First-principles data

| compound | space group | case | functional | remark | result |
|---|---|---|---|---|---|
| Co | P63/mmc | free-standing 1.1 nm thick (11-20) film, 9 atomic layers, 300 K, current along [0001] | RPBE on rescaled PBEsol geometries | not checked against measurements; a lower magnetic state may have been missed | width-normalized ballistic conductance 14.9 G₀/nm; ballistic conductance per unit cross-sectional area 1.02 ×10¹⁵ S/m²; ballistic conductance per unit area normalised by its bulk value 0.764; bulk-normalized conductivity (CRTA, same τ as bulk) 0.796; percentage of ballistic conductance carried by majority-spin electrons 44 % |
| HfN (hafnium mononitride) | Fm-3m | free-standing (100) nanofilm (thickness 0.9 nm), conduction along [011] at 300 K, 4 atomic planes thick | RPBE on rescaled r2SCAN geometries | not checked against measurements | width-normalized ballistic conductance 12.9 G₀/nm; ballistic conductance per unit cross-sectional area 1.10 ×10¹⁵ S/m²; ballistic conductance per unit area normalised by its bulk value 0.973; bulk-normalized conductivity (CRTA, same τ as bulk) 0.740 |
| Pt2Si (diplatinum silicide) | I4/mmm | free-standing (112) nanofilm (thickness 0.2 nm), 1 monolayer, 300 K, transport along [1-10] | r²SCAN | not checked against measurements | width-normalized ballistic conductance 2.95 G₀/nm; ballistic conductance per unit cross-sectional area 1.12 ×10¹⁵ S/m²; ballistic conductance per unit area normalised by its bulk value 2.08; bulk-normalized conductivity (CRTA, same τ as bulk) 2.24 |
| Pd2Al3 | P-3m1 | free-standing (11-20) nanofilm (thickness 0.42 nm), conduction along [0001] at 300 K, 2 atomic planes thick | PBEsol + non-self-consistent spin-orbit coupling on rescaled r2SCAN geometries | not checked against measurements | ballistic conductance per unit width at E − EF = -0.2 eV 4.86 G₀/nm; ballistic conductance per unit width at E − EF = -0.1 eV 5.38 G₀/nm; ballistic conductance per unit width at E − EF = +0.1 eV 4.77 G₀/nm; ballistic conductance per unit width at E − EF = +0.2 eV 4.16 G₀/nm |
| CuAl2 (copper dialuminide) | I4/mcm | free-standing (101) nanofilm (thickness 1.12 nm), 18 atomic layers thick, terminated on each side by Al 0.34 Å above the next Cu plane before relaxation, ordered top-side N adsorption at 4.3×10¹⁴ atoms/cm², [010] transport at 300 K | RPBE on rescaled r2SCAN geometries | not checked against measurements; partly reconstructed from the ideal cut | ballistic conductance per unit width at E − EF = -0.2 eV 7.43 G₀/nm; ballistic conductance per unit width at E − EF = -0.1 eV 6.96 G₀/nm; ballistic conductance per unit width at E − EF = +0.1 eV 6.22 G₀/nm; ballistic conductance per unit width at E − EF = +0.2 eV 6.00 G₀/nm |
| TaN (tantalum mononitride) | P-6m2 | free-standing (0001) nanofilm (thickness 1.3 nm), 9 atomic layers thick, Ta-terminated top and bottom, top side covered with 6.7 ordered H adatoms per nm², current in the [11-20] direction at 300 K | PBEsol on rescaled r2SCAN geometries | not checked against measurements; a slightly lower magnetic state may exist | ballistic conductance per unit width at E − EF = -0.2 eV 6.56 G₀/nm; ballistic conductance per unit width at E − EF = -0.1 eV 5.85 G₀/nm; ballistic conductance per unit width at E − EF = +0.1 eV 5.04 G₀/nm; ballistic conductance per unit width at E − EF = +0.2 eV 4.55 G₀/nm |
| Pt2Al3 | P-3m1 | free-standing (01-12) nanofilm (thickness 0.21 nm), conduction along [01-1-1] at 300 K, 3 atomic planes thick | PBEsol + non-self-consistent spin-orbit coupling on rescaled r2SCAN geometries | not checked against measurements; very sensitive to the Fermi level | width-normalized ballistic conductance 0.636 G₀/nm; ballistic conductance per unit cross-sectional area 0.233 ×10¹⁵ S/m²; ballistic conductance per unit area normalised by its bulk value 0.547; bulk-normalized conductivity (CRTA, same τ as bulk) 0.331 |
| TaC (tantalum monocarbide) | Fm-3m | free-standing (100) nanofilm (thickness 1.34 nm), conduction along [011] at 300 K, 6 atomic planes thick | PBEsol on rescaled r2SCAN geometries | not checked against measurements | width-normalized ballistic conductance 16.9 G₀/nm; ballistic conductance per unit cross-sectional area 0.982 ×10¹⁵ S/m²; ballistic conductance per unit area normalised by its bulk value 0.907; bulk-normalized conductivity (CRTA, same τ as bulk) 0.819 |
| Rh (metallic rhodium) | Fm-3m | free-standing (111) nanofilm (thickness 3.08 nm), 14-atomic-layer slab, ordered O adsorption on the top side at a coverage of 8 × 10¹⁴ atoms/cm², conduction along [1-21] at 300 K | r²SCAN | not checked against measurements | width-normalized ballistic conductance 62.0 G₀/nm; ballistic conductance per unit cross-sectional area 1.56 ×10¹⁵ S/m²; ballistic conductance per unit area normalised by its bulk value 0.677; bulk-normalized conductivity (CRTA, same τ as bulk) 0.512 |
| MoSi2 (moly disilicide) | I4/mmm | free-standing (101) nanofilm (thickness 1.19 nm), 12 atomic layers thick, terminated on each side by Si 0.99 Å above the next Mo plane before relaxation, ordered top-side Cl adsorption at 7.4×10¹⁴ atoms/cm², [010] transport at 300 K | r²SCAN | not checked against measurements; the adsorbed atoms are so close that they probably repel and overlap | width-normalized ballistic conductance 4.27 G₀/nm; ballistic conductance per unit cross-sectional area 0.279 ×10¹⁵ S/m²; ballistic conductance per unit area normalised by its bulk value 2.58; bulk-normalized conductivity (CRTA, same τ as bulk) 1.89; ballistic conductance relative to the clean film along the same crystal direction 0.572 |
| PtAl2 | Fm-3m | free-standing 0.63 nm thick (110) film, 3 atomic layers, 300 K, current along [1-10] | PBEsol on rescaled r2SCAN geometries | not checked against measurements | ballistic conductance per unit width at E − EF = -0.2 eV 5.77 G₀/nm; ballistic conductance per unit width at E − EF = -0.1 eV 6.54 G₀/nm; ballistic conductance per unit width at E − EF = +0.1 eV 5.41 G₀/nm; ballistic conductance per unit width at E − EF = +0.2 eV 5.03 G₀/nm |
| OsAl | Pm-3m | free-standing 0.42 nm thick (110) film, 2 atomic layers, 300 K, current along [001] | PBEsol + non-self-consistent spin-orbit coupling on rescaled r2SCAN geometries | not checked against measurements | width-normalized ballistic conductance 7.69 G₀/nm; ballistic conductance per unit cross-sectional area 1.41 ×10¹⁵ S/m²; ballistic conductance per unit area normalised by its bulk value 1.16; bulk-normalized conductivity (CRTA, same τ as bulk) 0.896 |
| TiSi2 (titanium disilicide) | Cmcm | free-standing (010) nanofilm (thickness 4.28 nm), 31 atomic planes, Si termination top and bottom, bulk-truncated d12(Si–Ti) = 1.99 Å, 300 K, I ∥ [001] | r²SCAN | not checked against measurements | ballistic conductance per unit width at E − EF = -0.2 eV 23.2 G₀/nm; ballistic conductance per unit width at E − EF = -0.1 eV 22.7 G₀/nm; ballistic conductance per unit width at E − EF = +0.1 eV 22.0 G₀/nm; ballistic conductance per unit width at E − EF = +0.2 eV 22.0 G₀/nm |
| Ta2N | P-3m1 | free-standing 0.44 nm thick (10-10) film, 5 atomic layers, both faces Ta-terminated and cut 0.89 Å above the next Ta layer, 300 K, current along [1-210] | PBEsol + non-self-consistent spin-orbit coupling on rescaled r2SCAN geometries | not checked against measurements | width-normalized ballistic conductance 7.27 G₀/nm; ballistic conductance per unit cross-sectional area 1.27 ×10¹⁵ S/m²; ballistic conductance per unit area normalised by its bulk value 1.94; bulk-normalized conductivity (CRTA, same τ as bulk) 1.12 |
| OsSi (osmium monosilicide) | Pm-3m | free-standing (100) nanofilm (thickness 0.44 nm), 3 atomic layers thick, Si-terminated top and bottom, current in the [011] direction at 300 K | PBEsol + non-self-consistent spin-orbit coupling on rescaled r2SCAN geometries | not checked against measurements | width-normalized ballistic conductance 4.61 G₀/nm; ballistic conductance per unit cross-sectional area 0.811 ×10¹⁵ S/m²; ballistic conductance per unit area normalised by its bulk value 2.37; bulk-normalized conductivity (CRTA, same τ as bulk) 1.37 |
| PdSi (palladium monosilicide) | Pnma | free-standing (010) nanofilm (thickness 1.38 nm), conduction along [100] at 300 K, 8 atomic planes thick | r²SCAN | not checked against measurements | ballistic conductance per unit width at E − EF = -0.2 eV 7.74 G₀/nm; ballistic conductance per unit width at E − EF = -0.1 eV 8.37 G₀/nm; ballistic conductance per unit width at E − EF = +0.1 eV 8.55 G₀/nm; ballistic conductance per unit width at E − EF = +0.2 eV 9.31 G₀/nm |